Computed values

paramontroseite vanadium(IV) oxide, Hf incorporated on the vanadium sublattice (Hf_V), 1 of 8 replaced / HSE06 hybrid DFT (remark: doubtful: the cells may differ in a second way, such as a distortion that only some of them made, so their differences needn't come from the stated change) / maximum atom-resolved spin moment: 1.429 μB
rubidium nickel tribromide(11-20) surface [P63/mmc], 14.5 Å thick film / DFT (PBEsol) (remark: not the ground state) / surface energy per unit area: 0.14 J/m²